{"formula": "amorphous InGaZnO4 cooled from the melt at 270 K/ps", "case": "Ga atom (bonded to 4 O at 1.82 to 1.90 Å), no defects, quench #8", "xc": "r2SCAN", "remark": "such values missed their lab check; a learned potential made the glass", "C_Q (e²qQ/h) of ⁷¹Ga [MHz]": -17.5, "quadrupolar asymmetry parameter η_Q": 0.45}